[r²SCAN] PdAuIn₄ (space group P4/mmm): interband ε2 (0.5 eV) = 51, interband ε2 (0.75 eV) = 34, interband ε2 (1 eV) = 24, interband ε2 (1.25 eV) = 15, interband ε2 (1.5 eV) = 12, interband ε2 (2 eV) = 16
[r²SCAN+rVV10] In₃SnBi₂ (space group C2/c): plasma frequency = 5.02 eV, rms Fermi velocity = 7.83 ×10⁵ m/s, resistivity times mean free path = 16.4 ×10⁻¹⁶ Ω m², lowest plasma frequency = 4.42 eV, highest plasma frequency = 5.33 eV, resistivity times mean free path along best axis = 14.8 ×10⁻¹⁶ Ω m²
[r²SCAN] SrLaGe (space group Pnma): site moments (Sr) = 0.09 μB, site moments (La) = 0.34 μB, site moments (Ge) = -0.03 μB
[r²SCAN+rVV10] Tl₃Ba₂PaS₆ (space group C2/m): electron density of states mass = 16 m_e, effective density of conduction states at 300 K = 1.6e+21 per cm³, distance to the next conduction band = 0.03 eV, hole mass = 0.73 m_e, hole density of states mass = 1.0 m_e, effective density of valence states at 300 K = 2.5e+19 per cm³
[r²SCAN] VCr₂Pt₈ (space group Immm): nearest neighbours (Cr–Pt) = 2.62 Å, nearest neighbours (V–Pt) = 2.68 Å, nearest neighbours (Pt–Pt) = 2.69 Å
[r²SCAN] YMgAgGa (space group F4̄3m): plasma frequency = 5.34 eV, rms Fermi velocity = 8.56 ×10⁵ m/s, resistivity times mean free path = 14.8 ×10⁻¹⁶ Ω m²
[r²SCAN+U] Sr2NiRhO5 (space group Cc): hole mass (along a) = 1.5 m_e, hole mass (along b) = 9.0 m_e
[r²SCAN] Ca(OH)2 (space group C2/c): elastic constant (C46) = -8.2 GPa